Crystal; Symmetry; System; Theory; Remark; Result
BiAuCa; #129; -; DFT (PBEsol); -; calculated bandgap energy 0.0 eV
Li3AgI4; Amm2; -; PBEsol+D3(BJ); doubtful: it includes the strain energy of another functional's geometry; total energy with respect to the I-42m-ordered phase 0.108 meV/atom
Ra2LaOsO6; Fm-3m; +3% biaxial strain in the (001) plane, other dimensions held; DFT (r2SCAN); -; net magnetic moment μ 0.3 μB per atom
GaIn3P2As2; #5; -; revTPSS; doubtful: it includes the strain energy of another functional's geometry; total energy with respect to the Amm2-ordered phase -1.023 meV/atom
InNiAuAg; #156; -; PET-OMat-S (machine-learned potential); -; bulk modulus B 92 GPa
PdZn; Pmmn; -; DFT (r2SCAN); -; bulk modulus B 140 GPa
Sn4CdSe5; #87; -1.5% biaxial strain in the (001) plane; DFT (r2SCAN); doubtful: the cells may differ in a second way, such as a distortion that only some of them made, so their differences needn't come from the stated change; cell volume per atom 26 A^3/atom
Co2C; #58; -; DFT (r2SCAN); -; largest Co–ligand distance in the first coordination shell 1.888 Å
ZrSi2; #181; -; DFT (PBEsol); -; bulk modulus B 142 GPa
Hf2LiN3; #164; -; BEEF-vdW; -; "reciprocal of the direction-averaged inverse hole effective mass 0.785 m0; G_VRH 85.35 GPa; aggregate Young's modulus Y (VRH) 213.7 GPa; elastic stiffness c11 413.8 GPa; elastic stiffness c12 106.7 GPa"
W2NbS8; #164; -; rev-vdW-DF2; -; density of states within about 0.4 eV of the Fermi energy 0.369 states/eV per atom
SnCaSb2O8; #12; -; DFT (PBEsol); doubtful: it relaxed to a cell whose proportions differ from the given one's by over 8%; bulk modulus B 164 GPa